Calculated properties

r²SCAN on HSE06 geometries run on alpha-quartz silica (P3₂21), Se on the O site (Se_O), charge +1, spin 1/2, about C1 symmetry, nucleus: O with 2 Si at 1.62 Å, 2.88 Å from the atom with the most spin (remark: in a test radical the isotropic part was over 25% off the all-electron value) finished: isotropic ¹⁷O hyperfine coupling a = -13.7 MHz, axial ¹⁷O hyperfine coupling b (A∥ = a + 2b) = -4.87 MHz
ωB97M-V//ωB97X-D3(BJ) run on electron-induced ion-pair dissociation of gaseous TiCl(NH₃) into NH₃⁺ and TiCl⁻ (remark: not checked against measurements; a ground state's spin is unsure) finished: thermochemical threshold energy at 0 K = 9.98 eV
HSE06 ΔSCF run on Si3N4 on Si(001), Si atom (bonded to 3 N at 1.69 to 1.78 Å and 1 Si at 2.31 Å; 2.5 Å from the defect's centre; 1.2 Å into the amorphous Si3N4 from the interface) at an N vacancy (charge -1; 3.3 Å into the amorphous Si3N4 from the interface) in a stack (remark: atoms' shifts narrowly missed their lab check; one small model of the interface; the frozen core made Si's shifts 12% too large in test molecules) finished: core-level Si 2p binding-energy shift (relative to the same atom without the defect) = -1.64 eV
r²SCAN with HSE06 band edges + a hydrogenic model with r²SCAN's band mass run on corundum-type gallium oxide, Ge on the Ga site (Ge_Ga) (remark: the host's gap may be too narrow; this method missed its lab check) finished: transition level above valence band (+1/0) = 4.62 eV, transition level below conduction band (+1/0) = 0.02 eV [experimental value: Ga2O3 (β, C2/m): defect level below the conduction band 30 meV (for Ge, donor, low donor concentration limit, approximate, temperature-dependent Hall effect), defect level below the conduction band 0.0175 eV (for Ge, donor)]
RPBE + transition-state theory with a kT/h prefactor run on As dangling bond with one As, one Ga and one In back-bond near the Al₂O₃/As-terminated In₀.₅Ga₀.₅As(001) interface, 1.4 Å into the In0.5Ga0.5As from interface 2, the lower As-terminated (001) face of In0.5Ga0.5As against Al2O3, total charge 0, reaction: among the atoms of As• + H2O, a step that breaks O-H and forms As-H (remark: one path at one site in one model; a more direct path may be much lower; not checked against measurements) finished: log10 of the zero-point-corrected reverse rate per second (at 125 °C) = 10.5, log10 of the zero-point-corrected reverse rate per second (at 400 °C) = 11.7
r²SCAN+rVV10 run on a free-standing (112) film of 8 cation layers cut from tetragonal (P42/nmc) Hf0.5Zr0.5O2, indexed on a 3.6 × 3.6 × 5.2 Å cell, Hf and Zr in alternate planes, with 2 H2O taken up on each face per 37 Å² cell (remark: this method missed its lab check; it may have no barrier to the lower form; rough, as the bare film leaves this phase; only metastable) finished: energy change from the bare film (per H2O taken up, negative if favorable) = -1.637 eV
optB88-vdW//rev-vdW-DF2 run on NH adlayer on Si-terminated C54-TiSi₂(111), 1.36 nm² cell (remark: not checked against measurements; lies above a mixture of thinner and denser layers in rev-vdW-DF2) finished: mean formation energy per adsorbate (6.6 per nm², against NH3(g) and H2(g)) = -0.55 eV
rev-vdW-DF2 with HSE06 band edges run on indium gallium zinc oxide (ZnInGaO₄) (R3m), F on the O site (F_O), on the 3a site with 1 Ga + 3 Zn neighbours at a mean 1.98 Å, with the pure elements as reservoirs (remark: not checked against measurements) finished: formation energy with Fermi level in mid gap = -1.83 eV, most stable charge with Fermi level in mid gap = 1 e
PBE0-D3(BJ)/SMD//B3LYP-D4 run on oxidation of the Si–Ge bond in the SiGe cluster model SiH₂(OH)-Ge(SiH₃)₃ by H₂O₂ in aqueous solution, 3 further explicit waters, etchant at 1 mol/L, multistep oxidation (remark: this method missed its lab check; in ωB97M-V/SMD it lies below a neighboring minimum, so is no barrier from that side) finished: Gibbs energy of the first transition state relative to the separated reactants (Si-O forms and H transfer, 25 °C) = 67.5 kJ/mol, Gibbs energy of the second transition state relative to the separated reactants (2 H transfers, 25 °C) = 64.2 kJ/mol
ωB97M-V//ωB97X-D3(BJ) run on the gas-phase dissociation B2H6 → BH3 + BH3 (remark: not checked against measurements) finished: bond dissociation energy at 0 K = 1.62 eV
r²SCAN ΔSCF run on amorphous InGaZnO_x (In/Ga/Zn molar ratio 1/1/2), Ga atom (with a share of the trapped electrons; neighbours O at 1.84, 1.89 and 1.98 Å; nearest metal Zn at 2.45 Å; 2.1 Å from the defect) at an O vacancy (charge 0; the missing O was bonded to 1 In, 1 Ga and 2 Zn; nearest metals Zn at 1.8 Å, Ga at 2.1 Å, In at 2.5 Å, Zn at 2.6 Å and Zn at 2.9 Å) (remark: not checked against measurements; a learned potential made the glass) finished: core-level Ga 2p binding-energy shift (relative to its element's mean in the defect-free film) = -0.78 eV
PBEsol + non-self-consistent spin-orbit coupling on rescaled r²SCAN geometries run on CoSi (P213), free-standing 1.31 nm thick (100) film, 24 atomic layers, both faces Co/Si-terminated and cut 0.87 Å above the next Co/Si layer, 300 K, current along the more conductive in-plane <100> axis (remark: not checked against measurements; functionals differ widely on its moments) finished: ballistic conductance per width (Fermi level shifted by -0.2 eV) = 4.67 G₀/nm, ballistic conductance per width (Fermi level shifted by -0.1 eV) = 4.26 G₀/nm, ballistic conductance per width (Fermi level shifted by +0.1 eV) = 4.84 G₀/nm, ballistic conductance per width (Fermi level shifted by +0.2 eV) = 4.24 G₀/nm
r²SCAN run on hexagonal La2O3 (P-3m1), vacancy of O next to interstitial H, in its lowest form at each charge (remark: not checked against measurements) finished: relaxation volume (charge -3, Fermi level at the valence band top) = 10.1 Å³, relaxation volume (charge -3, Fermi level at the conduction band bottom) = 9.3 Å³
rev-vdW-DF2 run on reaction SiOC(CH3)(CHC(CH3)(O))* → acac* + Si* on Si-terminated IrSi(011) (axes b < a < c), acac: acetylacetonate finished: O-Si distance in the transition state (breaking bond) = 2.88 Å, magnitude of the transition state's imaginary frequency (rigid slab) = 40 cm-1, net Bader charge on the adsorbate in the transition state = -0.14 e, zero-point correction to the forward barrier = -0.04 eV
transition-state theory on ωB97M-V//PBE0-D3(BJ) run on gas-phase reaction SnH3(NEtMe) → SnH3(NHMe) + C2H4 (remark: not checked against measurements) finished: log10 of the high-pressure rate constant in s⁻¹ (200 °C) = -15.8, log10 of the high-pressure rate constant in s⁻¹ (300 °C) = -10.7, log10 of the high-pressure rate constant in s⁻¹ (400 °C) = -7.1
r²SCAN run on amorphous In-Zn oxide (In:Zn = 2:1), O atom (neighbours In at 2.13 Å (which has 4 O), In at 2.14 Å (5 O), In at 2.20 Å (6 O), In at 2.23 Å (6 O); 3.53 Å from the defect) at an O vacancy holding one H (charge 0; as H on metal; the missing O was bonded to 2 In and 1 Zn; nearest metals In at 2.0 Å, In at 2.0 Å, Zn at 3.0 Å, Zn at 3.3 Å and In at 3.7 Å) (remark: a learned potential made the glass; it may ionize in a larger cell; this form is never the stable one in HSE06) finished: net s spin on the atom (in its PAW sphere) = 0.005 electrons, net p spin on the atom (in its PAW sphere) = 0.051 electrons
B2GP-PLYP-D3(BJ)//ωB97X-D3(BJ) run on dissociative attachment process e + AsHI → H + AsI⁻ in the gas phase (remark: not checked against measurements) finished: thermochemical threshold energy at 0 K = 1.22 eV
HSE06 (relaxed in HSE06) + transition-state theory with r²SCAN prefactors run on oxygen vacancy in amorphous In–Ga–Zn–O (In:Ga:Zn = 1:4:1), 174-atom sample no. 1 (remark: a learned potential made the glass; not checked against measurements; corrected for the glass's own relaxation; a lower path may be missing) finished: activation energy of the defect's diffusivity (charge +2, 100 to 400 °C) = 2.24 eV, log10 of the diffusivity's Arrhenius prefactor in cm²/s (charge +2, 100 to 400 °C) = -3.0
scalar-relativistic Hartree-Fock run on neutral Ga atom interacting with a neutral Zr atom in vacuum, lowest electronic state found, relative to the separate atoms (remark: not checked against measurements) finished: interaction energy (2.2 Å apart) = 0.451 eV, interaction energy (2.4 Å apart) = -0.439 eV
r²SCAN+rVV10 run on 7-ML WS₂ with AbA/BcB/CaC/AbA/BcB/CaC/AbA interlayer registry, sites lettered from the bottom, anions in capitals finished: spacing between the facing atomic planes of layers 1 and 2 (from the bottom) = 3.132 Å, spacing between the facing atomic planes of layers 2 and 3 (from the bottom) = 3.119 Å, spacing between the facing atomic planes of layers 3 and 4 (from the bottom) = 3.117 Å, spacing between the facing atomic planes of layers 4 and 5 (from the bottom) = 3.117 Å, spacing between the facing atomic planes of layers 5 and 6 (from the bottom) = 3.120 Å, spacing between the facing atomic planes of layers 6 and 7 (from the bottom) = 3.132 Å
r²SCAN+rVV10 run on Pca2₁ Hf₀.₅Zr₀.₅O₂ with 6.25% Ti on the cation sites, (111) film at +2% biaxial strain, one quasi-random Hf15Zr15Ti2O64 cell, single domain, axis 1 the long one and 3 along the polarization as counted from fluorite (remark: not checked against measurements) finished: elastic constant C11 = 244 GPa, elastic constant C22 = 366 GPa, elastic constant C33 = 367 GPa, elastic constant C23 = 107 GPa, elastic constant C13 = 54 GPa, elastic constant C12 = 79 GPa
PBE0-D3(BJ)//ωB97X-D3(BJ) run on electron-induced dipolar dissociation of gaseous WF₅(OH) into WF₅⁺ and OH⁻ (remark: not checked against measurements) finished: thermochemical threshold energy at 0 K = 11.49 eV
HSE06 run on In5Bi3 (I4/mcm), r2SCAN structure (remark: without dispersion, so weakly bound layers or chains may lie too far apart) finished: ballistic conductance per area (across the (001) plane) = 0.331 ×10¹⁵ S/m², ballistic conductance per area (across the (100) plane) = 0.424 ×10¹⁵ S/m², ballistic conductance per area (across the (110) plane) = 0.406 ×10¹⁵ S/m², ballistic conductance per area (across the (101) plane) = 0.404 ×10¹⁵ S/m², ballistic conductance per area (across the (111) plane) = 0.404 ×10¹⁵ S/m²
LAK ΔSCF on r²SCAN geometries run on a-InGaO (In:Ga = 3:1), nearest metal to an H on metal at an O vacancy holding two H (charge 0) (remark: not checked against measurements; a learned potential made the glass) finished: core-level Ga 2p binding-energy shift (relative to its element's mean in the defect-free film, mean over 6 sites where that is Ga) = -0.16 eV, core-level Ga 2p binding-energy shift (relative to its element's mean in the defect-free film, lowest of 6 sites where that is Ga) = -0.73 eV, core-level Ga 2p binding-energy shift (relative to its element's mean in the defect-free film, highest of 6 sites where that is Ga) = 0.15 eV, scatter (1σ) of the core-level Ga 2p binding-energy shift (over 6 sites where that is Ga) = 0.32 eV
RPBE on rescaled r²SCAN geometries run on platinum silicide (PtSi) (Pnma), free-standing [010] nanowire (d = 1.03 nm), 20 atoms per repeat, as Pt10Si10, 300 K, current along the wire (remark: not checked against measurements) finished: ballistic conductance (Fermi level shifted by -0.2 eV) = 5.95 G₀, ballistic conductance (Fermi level shifted by -0.1 eV) = 4.95 G₀, ballistic conductance (Fermi level shifted by +0.1 eV) = 5.88 G₀, ballistic conductance (Fermi level shifted by +0.2 eV) = 6.31 G₀
rev-vdW-DF2 run on an antiparallel bilayer of HfS2 sliding from AbC AcB to AbC BaC stacking, sites lettered from the bottom, anions in capitals (remark: not checked against measurements; sensitive to the choice of valence shells) finished: energy of a shear domain wall (Frenkel-Kontorova model) = 0.659 eV/nm, energy of a tensile domain wall (Frenkel-Kontorova model) = 1.024 eV/nm, width of a tensile domain wall (Frenkel-Kontorova model) = 7.42 nm
PBEsol (partly with r²SCAN force constants) + T-matrix and Boltzmann transport run on AlSb (F-43m), B on Sb's site, charge -2, no free-carrier scattering, 1e20 defects/cm³ (remark: the same calculation in r2SCAN missed its lab check on dopants that give free carriers; the defect's scattering is probably a little low) finished: lattice thermal conductivity at 300 K (free paths limited by boundaries to 20 nm) = 3.37 W/(m K), lattice thermal conductivity at 300 K (free paths limited by boundaries to 100 nm) = 6.49 W/(m K), lattice thermal conductivity at 300 K (free paths limited by boundaries to 1000 nm) = 12.8 W/(m K)
rev-vdW-DF2//r²SCAN+rVV10 run on clean tungsten (110) surface, reaction [C4H10O3Si]H* + MoCl5 → [C4H10O3Si]MoCl4* + HCl at a full inhibitor layer of butyltrihydroxysilane (bound by Si(nBu)(OH)3 → SiC4H11O3* + ½ H2; 5.4 per nm²), less one molecule per cell,, 1.48 nm² cell (remark: not checked against measurements; an unconfirmed saddle; the reference layer relaxed to a lower form) finished: transition-state energy (relative to the separated reactants) = -0.79 eV
RPBE//rev-vdW-DF2 run on Al–Cl bond cleavage in Al(CH₃CH(CH₂)CH₃)Cl₂* yielding Al(CH₃CH(CH₂)CH₃)Cl* and Cl* on the Al/Sc termination of Al₃Sc(111) finished: activation barrier from the adsorbed reactant = 0.08 eV, energy of the transition state relative to the gas-phase reactant = -0.54 eV
binary-encounter-Bethe (BEB) theory on Hartree-Fock orbitals with an ωB97M-V threshold run on gaseous acac, name: the neutral radical of the acetylacetonato ligand (remark: not checked against measurements) finished: total electron-impact ionization cross section at 70 eV = 12.7 Å², total electron-impact ionization cross section at 100 eV = 12.8 Å², total electron-impact ionization cross section at 200 eV = 10.7 Å², total electron-impact ionization cross section at 500 eV = 6.49 Å², total electron-impact ionization cross section at 1000 eV = 3.99 Å²
rev-vdW-DF2 run on ferromagnetic Co(0001) with one Co atom at a depth of 1.9 Å replaced by C, C relaxes off the site finished: height of C above the clean surface's top atoms = -2.81 Å, displacement of C from the lattice site = 1.53 Å, distance from C to the nearest Co = 1.82 Å, Bader charge of C = -0.71 e, change in the slab's magnetic moment = -3.4 μB, largest displacement of a host atom = 0.09 Å
HSE06 + Boltzmann transport with a constant mean free path run on Ru₉Zn₇Sb₈ (Fm3̄m), r2SCAN structure (remark: the same calculation in r2SCAN missed its lab check; the mean Hall coefficient's sign depends on the scattering that is assumed) finished: ordinary weak-field Hall coefficient at 295 K (negative if electron-like) = -2.80 ×10⁻¹⁰ m³/C